## bare (110) face of tungsten, reaction [C2H3O2]* + HfCp(NMe2)3 → NMe2* + [C2H3O2]Hf(C5H5)(NMe2)2* (HfCp(NMe2)3 = (cyclopentadienyl)tris(dimethylamido)hafnium) at a full inhibitor layer of acetic acid (bound by AcOH → C2H3O2* + ½ H2; 7.4 per nm²), 1.48 nm² cell, gas at 10 Pa
transition-state theory on r²SCAN+rVV10 results
remark: not checked against measurements; from a constrained structure, not a true saddle; the final products' energy is unknown; with estimated vibrations
log10 of the net turnover frequency in s⁻¹ at 150 °C, neglecting competing reactions: -99.2
log10 of the net turnover frequency in s⁻¹ at 250 °C, neglecting competing reactions: -81.6
log10 of the net turnover frequency in s⁻¹ at 350 °C, neglecting competing reactions: -69.7

## amorphous Al2O3 surface with an OH density of 7.2 nm⁻², reaction O-H* + MoO2Cl2 → O-MoO2Cl* + HCl at a full inhibitor layer of butyl(dimethylamino)dimethylsilane (bound by SiMe2(nBu)(NMe2) + H* → SiC6H15* + C2H7N; 2.7 per nm²), less one molecule per cell,, 1.11 nm² cell, gas at 10 Pa
transition-state theory on optB88-vdW//r²SCAN+rVV10 results
remark: not checked against measurements; one patch of a glass that a learned potential made; the reference layer relaxed to a lower form; the slab has a lower form; with estimated vibrations
log10 of the net turnover frequency in s⁻¹ at 250 °C, neglecting competing reactions: 0.2
log10 of the net turnover frequency in s⁻¹ at 400 °C, neglecting competing reactions: -0.1
log10 of the net turnover frequency in s⁻¹ at 550 °C, neglecting competing reactions: -0.2

## amorphous HfO2 with 6.7 OH per nm², reaction O-[C3H9Si]* + HfCp2Cl2 → O-Hf(C5H5)2Cl* + [C3H9Si]Cl (HfCp2Cl2 = dichlorobis(cyclopentadienyl)hafnium) at a full inhibitor layer of (dimethylamino)trimethylsilane (bound by SiMe3(NMe2) + H* → SiC3H9* + C2H7N; 2.5 per nm²), less one molecule per cell,, 1.19 nm² cell, gas at 10 Pa
transition-state theory on r²SCAN+rVV10 results
remark: not checked against measurements; one patch of a glass that a learned potential made; with estimated vibrations
log10 of the net turnover frequency in s⁻¹ at 150 °C, neglecting competing reactions: -22.6
log10 of the net turnover frequency in s⁻¹ at 250 °C, neglecting competing reactions: -18.4
log10 of the net turnover frequency in s⁻¹ at 350 °C, neglecting competing reactions: -15.5

## SiOCH model surface of methylated a-SiO2 (2.8 Si-CH3/nm², 1.4 OH/nm²), reaction O-H* + HfCl4 → O-HfCl3* + HCl at a full inhibitor layer of acetic acid (bound by AcOH + OH* → C2H3O2* + H2O; 0.7 per nm²), 1.45 nm² cell, gas at 10 Pa
transition-state theory on ωB97M-V//r²SCAN+rVV10 results
remark: not checked against measurements; one patch of a glass that a learned potential made; the slab may have a lower form; with estimated vibrations
log10 of the net turnover frequency in s⁻¹ at 150 °C, neglecting competing reactions: -3.1
log10 of the net turnover frequency in s⁻¹ at 250 °C, neglecting competing reactions: -2.4
log10 of the net turnover frequency in s⁻¹ at 350 °C, neglecting competing reactions: -2.1

## bare Cu(111), reaction C3H7Cl2Si* + H2O → C3H8Cl2Si + OH* at a full inhibitor layer of trichloro(propyl)silane (bound by Si(nPr)Cl3 → SiC3H7Cl2* + Cl*; 2.0 per nm²), 1.48 nm² cell, gas at 10 Pa
transition-state theory on optB88-vdW//r²SCAN+rVV10 results
remark: r2SCAN+rVV10 missed its lab check on layers' densities and losses; includes a rearrangement of the surface
log10 of the net turnover frequency in s⁻¹ at 150 °C, neglecting competing reactions: -8.3
log10 of the net turnover frequency in s⁻¹ at 250 °C, neglecting competing reactions: -6.5
log10 of the net turnover frequency in s⁻¹ at 350 °C, neglecting competing reactions: -5.3
log10 of the net turnover frequency in s⁻¹ at 450 °C, neglecting competing reactions: -4.4

## bare Mo(110), reaction C6H6N* + H2 → aniline + H* at a full inhibitor layer of aniline (bound by aniline → C6H6N* + ½ H2; 2.6 per nm²), 1.54 nm² cell, gas at 10 Pa
transition-state theory on optB88-vdW//r²SCAN+rVV10 results
remark: r2SCAN+rVV10 missed its lab check on layers' densities and losses; a higher saddle may lie on the way; the loss may only thin the layer
log10 of the net turnover frequency in s⁻¹ at 150 °C, neglecting competing reactions: -17.5
log10 of the net turnover frequency in s⁻¹ at 250 °C, neglecting competing reactions: -12.5
log10 of the net turnover frequency in s⁻¹ at 350 °C, neglecting competing reactions: -9.1
log10 of the net turnover frequency in s⁻¹ at 450 °C, neglecting competing reactions: -6.8

## clean Si(100)-p(2×2) with buckled dimers, reaction SiCl4 → SiCl3* + Cl*, 1.18 nm² cell, gas at 10 Pa
transition-state theory on HSE06-D3(BJ)//r²SCAN+rVV10 results
remark: r2SCAN+rVV10 missed its lab check on sticking probabilities; a by-product's leaving isn't counted; a lower path may exist; the path was followed in a higher electronic state; with estimated vibrations
log10 of the net turnover frequency in s⁻¹ at 150 °C, neglecting competing reactions: 2.8
log10 of the net turnover frequency in s⁻¹ at 250 °C, neglecting competing reactions: 2.5
log10 of the net turnover frequency in s⁻¹ at 350 °C, neglecting competing reactions: 2.3
log10 of the net turnover frequency in s⁻¹ at 450 °C, neglecting competing reactions: 2.1

## β-Si3N4(0001) slab carrying 6.0 OH and 6.0 NH surface groups per nm², reaction O-H* + MoO2(acac)2 → O-MoO2(acac)* + Hacac (MoO2(acac)2 = bis(acetylacetonato)dioxomolybdenum), 1.50 nm² cell, gas at 10 Pa
transition-state theory on optB88-vdW//r²SCAN+rVV10 results
remark: r2SCAN+rVV10 missed its lab check on sticking probabilities; the slab has a lower form
log10 of the net turnover frequency in s⁻¹ at 150 °C, neglecting competing reactions: 4.1
log10 of the net turnover frequency in s⁻¹ at 250 °C, neglecting competing reactions: 4.1
log10 of the net turnover frequency in s⁻¹ at 350 °C, neglecting competing reactions: 3.6
log10 of the net turnover frequency in s⁻¹ at 450 °C, neglecting competing reactions: 2.8